Within GFN1-xTB (tight binding), ZrW₃S₈ [Pmm2] (remark: doubtful: it relaxed to a cell whose proportions differ from the given one's by over 8%) is found to have a volume of 18.0 Å³ per atom.

ordered In₀.₅Al₀.₅P [P3m1] was studied in DFT-PBE, where its elastic Debye temperature equals 371.2 K.

TaVCN [P31m] (+0.75% uniaxial strain parallel to [112̄0]) was studied in DFT-PBEsol, where its density of states within about 0.4 eV of the Fermi level equals 0.608 states/eV per atom, its energy relative to the unstrained cell equals 0.822 meV/atom and its uniaxial stress, positive in tension equals 3.665 GPa.

GeSnS₃Se [P3m1] (under biaxial strain of -3% in the (0001) plane) was studied in PET-MAD-S 1.6+D3(BJ) (machine-learned potential), where its volume equals 21.2 Å³ per atom.

Within PBE+D3(BJ), 2H-WSe2 [P63/mmc] is found to have a static dielectric constant of 13.3. Experimentally, WSe2 (P63/mmc) has a static permittivity of 9 (along c).

GST124 (GeSb₂Te₄) [I4̄m2] was studied in PET-OMat-S (machine-learned potential), where its volume equals 32.4 Å³ per atom.

Within DFT (r2SCAN), ZrTiV₂Co₄Si₄ [Pm] (under biaxial strain of -2% in the (001) plane) is found to have a volume of 12.4 Å³ per atom.

Within MACE-MPA-0 (machine-learned potential), InAlPCl [R3m] (remark: doubtful: it includes the strain energy of another functional's geometry) is found to have a formation energy of -0.57 eV per atom.

Within AM05, rock-salt hafnium carbide is found to have a Poisson's ratio (Hill average) of 0.198, a longitudinal speed of sound in a polycrystal of 6.327 km/s, a transverse speed of sound in a polycrystal of 3.883 km/s and an elastic Debye temperature of 554.2 K. When HfC (Fm-3m) is measured, the Poisson's ratio is 0.17 (rock salt) and the Debye temperature is 552 K (NaCl type, from elastic constants).

Within DFT (r2SCAN), HfTi₂V₃N₆ [C2/m] is found to have a volume of 9.5 Å³ per atom.

ordered Mg₀.₅Zn₀.₅O [P3m1] (under biaxial strain of +2% in the (112̄0) plane) was studied in DFT (LDA), where its volume equals 11.7 Å³ per atom.

Within DFT-PBE, Ti2VMoN4 [Cm] is found to have a lattice constant a of 9.976 Å, a lattice constant b of 2.963 Å, a lattice constant c of 5.282 Å, a density of 6.474 g/cm³, a mean distance to the nearest neighbour of 2.044 Å and a β of the conventional cell of 101.1 °.